r²SCAN run on Li4CaP2 (R-3m) finished: calculated band gap = 1.5 eV